Calculations on a surface O atom (bonded to 3 Hf, and to Si of the adsorbate; 0.5 Å below the adsorbate-free surface's top heavy atom) beside intact adsorbed Si(OEt)4 on HfO₂(1̄11) (monoclinic, clean surface) (surface coverage 0.76 nm⁻²) with PBEsol ΔSCF on r²SCAN+rVV10 geometries (remark: its lab check passed, but had no case like this) yield an O 1s core-level binding energy (CLBE, from the surface's pre-adsorption vacuum level, aligned to one measured peak) of 536.39 eV and an O 1s BE shift from the substrate signal of 0.74 eV.
With LAK on r²SCAN geometries, we obtain for an O atom (bonded to 3 In and 1 Zn; 2.59 Å from the defect) at an O vacancy holding two H (charge 0; as two H on metals; the missing O was bonded to 2 In and 1 Zn; nearest metals Zn at 2.0 Å, In at 2.2 Å, In at 2.5 Å, Zn at 2.7 Å and In at 3.5 Å) in amorphous indium-zinc oxide (5:1 In:Zn) (remark: such values missed their lab check; a learned potential made the glass; includes a lasting rearrangement of the glass; the sign means little, as η is near 1) an oxygen-17 quadrupolar coupling C_Q of 0.66 MHz.